Computed values

Crystal  Space group  Case  Theory  Remark  Result
Na4Ge2Se5  P-1  (001) surface, ending in half a plane of Na over Se, from the bulk band edges  r²SCAN+rVV10  -  conduction band minimum below the vacuum level 2.6 eV
perovskite lanthanum rhodium oxide  -  v(La) defect, growth conditions most conducive to defect formation  r²SCAN with HSE06 band edges  -  formation energy (charge -3, Fermi level at VBM) 5.46 eV
CaMg(AsO4)F  C2/c  Ca vacancy  r²SCAN with HSE06 band edges  -  ZPL of the conduction-band-to-defect transition (initial charge state -1) 3.99 eV; Franck–Condon relaxation energy on electron trapping by the -1 charge state 1.61 eV; mean phonon energy of the q → q − 1 electron-capture transition with q = -1 59 meV; lower bound on the Huang–Rhys factor S for electron capture in charge state -1 27.0; classical energy barrier to non-radiative electron capture by the defect in charge state -1 0.89 eV; free-to-bound emission peak (radiative electron capture, initial q = -1) 2.39 eV
PtNi(101)  I41/amd  Ni termination above Pt  r2SCAN  -  direction-averaged surface stress (tensile positive) 1.4 N/m
BeZn3S4  I-42m  N(S) defect, growth conditions most conducive to defect formation  r²SCAN with HSE06 band edges  further charges may be stable  formation energy (charge +1, Fermi level at VBM) 2.75 eV; formation energy (charge -1, Fermi level at VBM) 3.76 eV
β-trisilicon tetranitride  P63/m  O(i)-C(Si) complex  HSE06  C_Si–O_i can rearrange into a lower defect; the host may rearrange around O_i(-2)  pairing energy (Fermi level in the middle of the gap, positive means attraction) 1.15 eV
Cu2HgSnTe1.5S2.5  I-42m  random solid solution  r²SCAN+rVV10  -  mixing energy per atom (ΔE_mix) 31.2 meV atom⁻¹; regular solution parameter Ω 0.267 eV per shared site; ρ_calc 6.20 g/cm3; volume expansion relative to Vegard's rule -0.1 %
ordered HgGeAs0.5P1.5  C2  Ge(Hg) defect  HSE06  -  transition level ε(2+/+) measured from the VBM 0.49 eV; transition level ε(2+/+) measured down from the CBM 0.00 eV; transition level ε(+/0) measured from the VBM 0.49 eV; transition level ε(+/0) measured down from the CBM 0.00 eV
Ag2(NO3)Br  Pnma  Cl on O's site, site 4c at 0.29 0.25 0.71, in equilibrium with the phases into which the crystal would decompose  r²SCAN with HSE06 band edges  By its imaginary polar vibration the perfect crystal would distort at 0 K, and these numbers are for the undistorted form  formation energy (charge +1, Fermi level at VBM) 1.76 eV; formation energy (charge -1, Fermi level at VBM) 3.10 eV
CsPO2S  P-1  (100) surface, ending in O over CsS, from the bulk band edges  r²SCAN+rVV10  -  conduction band minimum below the vacuum level 1.3 eV
sulvanite-type copper tantalum sulfide  -  electron trapped by its own lattice distortion  r2SCAN  no self-trapped carrier was found  EST 0.00 eV
V7Al45  C2/m  (20-1) surface, ending in 4 Al over V  r2SCAN  -  electron work function 4.3 eV
FeMnB2(111)  Amm2  B termination above Mn  r2SCAN  -  electron work function 4.8 eV
Pt3NiO8  R-3m  -  HSE06  -  computed band gap of the monolayer 2.30 eV
Sr2YCu2GaO7  Ima2  (411) surface, ending in O over O (out of Cu2O5) and Sr  r2SCAN  -  electron work function 4.3 eV
Ga3ZnRh4Ca2(001)  P-4m2  Ca termination above Rh  r2SCAN  -  electron work function 2.8 eV
HgIn4As4Se  R3m  N on Se's site, in the growth that favours it most  r²SCAN+rVV10 with HSE06 band edges  -  formation energy (EF = Eg/2) 3.47 eV
scandium(III) selenite  P63/m  N(O) defect, Wyckoff site 6h, x = 0.13, y = 0.51, z = 0.25  r²SCAN with HSE06 band edges  -  PL FWHM (300 K, electron capture, initial charge 0) 0.64 eV
orthorhombic zinc silicon nitride  Pna21  N(Zn) defect  r²SCAN with HSE06 band edges  -  transition level ε(2+/+) measured from the VBM 0.85 eV; transition level ε(2+/+) measured down from the CBM 4.00 eV; transition level ε(+/0) measured from the VBM 1.95 eV; transition level ε(+/0) measured down from the CBM 2.90 eV; transition level ε(0/−) measured from the VBM 2.23 eV; transition level ε(0/−) measured down from the CBM 2.62 eV
Rh2BaSi9  C2/c  Sb(Si) defect, Wyck. 4e, frac. coords [0, 0.75, 0.25]  HSE06  further charges may be stable  transition level ε(+/0) measured from the VBM 0.34 eV; transition level ε(+/0) measured down from the CBM 0.00 eV
m-hafnium dioxide  -  F(i) defect  HSE06  the host may rearrange around F_i(0); F_i can rearrange into a lower defect  transition level ε(0/−) measured from the VBM 1.28 eV; transition level ε(0/−) measured down from the CBM 4.41 eV
VNb2Se4(40-1)  C2/m  Se termination above V and Nb  r2SCAN  -  electron work function 3.7 eV
Cd2SnSiAs4  I-4  Sn vacancy, in the growth that favours it most  r²SCAN+rVV10 with HSE06 band edges  further charges may be stable  formation energy (charge +2, Fermi level at VBM) 1.43 eV; formation energy (charge +1, Fermi level at VBM) 1.80 eV; formation energy (charge 0, Fermi level at VBM) 2.02 eV; formation energy (charge -1, Fermi level at VBM) 3.21 eV; formation energy (charge -2, Fermi level at VBM) 4.32 eV; formation energy (charge -3, Fermi level at VBM) 5.00 eV
carborundum  -  F(i) diffusion, 4H, -1 charge state  CCSD(T) embedded in RPA+  The region's orbitals weren't clearly set apart from the rest in both structures, so the two regions may not be alike; this method missed its lab check  diffusion barrier in the (0 0 1) plane 2.68 eV